Computed values

We ran PBEsol ΔSCF on r2SCAN+rVV10 geometries on a V atom (in Cl2OV; bonded to O and 2 Cl, and to O of the surface) of the adsorbed product of the step O-H* + VOCl3 → O-VOCl2* + HCl on silanol-terminated SiO2 (α-cristobalite, (101) face) with 4.9 single ≡Si–OH sites per nm² (coverage 0.61 per nm²) (remark: its lab check passed, but had no case like this; its calibration, in a metal, may not carry over; the product may have lower forms; less sure, as electrons probably drifted into a level that the hole pulls down; less sure for a transition metal in a compound) and found that its V 2p3/2 BE (vs. E_vac of the adsorbate-free surface, one-point calibration to experiment) is 523.20 eV.